Computed values

* O-site Cl dopant in a-Ga2O3, charge +1, as a chloride ion, with Cl bonded to Ga at 2.31 Å, Ga at 2.43 Å, Ga at 2.43 Å: r²SCAN (remark: a learned potential made the glass) harmonic wavenumber of the highest localised defect vibration (host immobilised) 298 cm^-1, Bader charge on that Cl atom -0.62 e
* interstitial O in amorphous InGaZnO4, charge -2, as an oxide ion, with O bonded to Zn at 1.89 Å, In at 2.07 Å, In at 2.20 Å, In at 2.33 Å: r²SCAN (remark: a learned potential made the glass) harmonic wavenumber of the highest localised defect vibration (host immobilised) 639 cm^-1, Bader charge on that O atom -1.28 e
* Cl on O's site in amorphous In-Ga-Zn oxide (In:Ga:Zn = 4:1:1), charge +1, as a chloride ion, with Cl bonded to Zn at 2.48 Å, Ga at 2.54 Å, In at 2.73 Å, In at 2.79 Å: r²SCAN (remark: a learned potential made the glass) harmonic wavenumber of the highest localised defect vibration (host immobilised) 260 cm^-1, Bader charge on that Cl atom -0.69 e
* substitutional F at the O site in a-InGaZnO with In:Ga:Zn = 1:1:4, charge -1, as a fluoride ion, with two electrons trapped near it, with F bonded to Zn at 1.95 Å, Zn at 2.00 Å: r²SCAN (remark: a learned potential made the glass) harmonic wavenumber of the highest localised defect vibration (host immobilised) 399 cm^-1, Bader charge on that F atom -0.79 e
* F on O's site in amorphous In-Zn oxide (In:Zn = 1:3), charge +1, as a fluoride ion, with F bonded to In at 2.16 Å, Zn at 2.17 Å, Zn at 2.20 Å, Zn at 2.24 Å: r²SCAN (remark: a learned potential made the glass) harmonic wavenumber of the highest localised defect vibration (host immobilised) 394 cm^-1, Bader charge on that F atom -0.80 e
* O interstitial in amorphous In-Zn-O (In:Zn = 1:5), charge -2, as an oxide ion, with O bonded to Zn at 2.12 Å, Zn at 2.15 Å, In at 2.15 Å, In at 2.18 Å, Zn at 2.20 Å: r²SCAN (remark: a learned potential made the glass; in a larger cell the conduction band may take its electrons) harmonic wavenumber of the highest localised defect vibration (host immobilised) 496 cm^-1, Bader charge on that O atom -1.32 e
* amorphous indium gallium zinc oxide (In:Ga:Zn = 1:3:2 in atomic ratio) with interstitial oxygen, charge -2, as an oxide ion, with O bonded to Zn at 1.85 Å, Ga at 1.86 Å, In at 2.17 Å: r²SCAN (remark: a learned potential made the glass) harmonic wavenumber of the highest localised defect vibration (host immobilised) 684 cm^-1, Bader charge on that O atom -1.29 e
* F interstitial in amorphous In-Zn-O (In:Zn = 1:1), charge -1, as a fluoride ion, with F bonded to Zn at 2.18 Å, In at 2.22 Å, In at 2.36 Å, In at 2.46 Å: r²SCAN (remark: a learned potential made the glass) harmonic wavenumber of the highest localised defect vibration (host immobilised) 366 cm^-1, Bader charge on that F atom -0.82 e
* substitutional F at the O site in a-InGaZnO with In:Ga:Zn = 2:1:1, charge -1, as a fluoride ion, with two electrons trapped near it, with F bonded to Ga at 1.94 Å, Ga at 2.00 Å: r²SCAN (remark: a learned potential made the glass; in a larger cell the conduction band may take its electrons) harmonic wavenumber of the highest localised defect vibration (host immobilised) 387 cm^-1, Bader charge on that F atom -0.80 e
* substitutional F at the O site in a-InGaZnO with In:Ga:Zn = 1:4:1, charge -1, as a fluoride ion, with two electrons trapped near it, with F bonded to Ga at 1.86 Å, Ga at 2.03 Å: r²SCAN (remark: a learned potential made the glass) harmonic wavenumber of the highest localised defect vibration (host immobilised) 496 cm^-1, Bader charge on that F atom -0.80 e
* Cl interstitial in amorphous Ga-Zn-O (Ga:Zn = 2:1), charge -1, as a chloride ion, with Cl bonded to Zn at 2.48 Å, Zn at 2.56 Å, Ga at 2.70 Å, Zn at 2.77 Å: r²SCAN (remark: a learned potential made the glass) harmonic wavenumber of the highest localised defect vibration (host immobilised) 222 cm^-1, Bader charge on that Cl atom -0.69 e
* amorphous indium gallium zinc oxide (In:Ga:Zn = 5:1:6 in atomic ratio) with interstitial oxygen, charge -2, as an oxide ion, with O bonded to Zn at 2.06 Å, In at 2.09 Å, In at 2.09 Å, In at 2.17 Å: r²SCAN (remark: a learned potential made the glass) harmonic wavenumber of the highest localised defect vibration (host immobilised) 587 cm^-1, Bader charge on that O atom -1.29 e